According to rev-vdW-DF2, monolayer GaSe-type AlSe on a polar monolayer of CuInP2Se6 (√3×√3 on 1×1 cells, rotated by 30°, the polar layer strained to fit, as the polar layer's dipole switches from away from GaSe-type AlSe to toward it) (remark: not checked against measurements) has a change in the electrostatic potential step (vacuum above minus below) of 0.571 V and a change in the mean electrostatic potential at GaSe-type AlSe's atoms relative to the polar layer's of 0.260 V.
At the optB86b-vdW level, monolayer boron phosphide on a polar monolayer of α-In2Se3-type Ga2Se3 (2×2 on √3×√3 cells, rotated by 30°, the polar layer strained to fit, as the polar layer's dipole switches from away from boron phosphide to toward it) (remark: not checked against measurements) shows a change in the electrostatic potential step (vacuum above minus below) of 2.153 V, a change in the valence band offset (boron phosphide's edge minus the polar layer's) of -0.965 eV, a change in the conduction band offset (boron phosphide's edge minus the polar layer's) of -1.486 eV and a change in the mean electrostatic potential at boron phosphide's atoms relative to the polar layer's of 0.988 V.
According to HSE06-D3(BJ) on r²SCAN+rVV10 geometries, monolayer Bi2Se3 on a polar monolayer of α-In2Se3 (1×1 on 1×1 cells, the polar layer strained to fit, as the polar layer's dipole switches from away from Bi2Se3 to toward it) (remark: not checked against measurements) has a change in the electrostatic potential step (vacuum above minus below) of 2.609 V.